{"compound": "bixbyite In2O3", "space_group": "Ia-3", "system": "vacancy of In, charge +1, spin 1, on the In site with 6 O at a mean 2.19 Å, about C1 symmetry, nucleus: In with 6 O at 2.12 to 2.47 Å, 4.17 Å from the atom with the most spin, mean of 2 alike", "method": "HSE06", "remark": "a lower, rearranged state exists; the state is in doubt", "quadrupolar coupling constant CQ of ¹¹⁵In [MHz]": 214, "asymmetry parameter of the electric-field-gradient (EFG) tensor": 0.36, "Voronoi atomic spin population ρ [electrons]": -0.001, "Ns↑ − Ns↓ in the atom's PAW sphere [electrons]": -0.001, "l = 1 component of the spin population in the atom's PAW sphere [electrons]": -0.001, "d-projected spin magnetization within the atom's PAW sphere [electrons]": 0.001}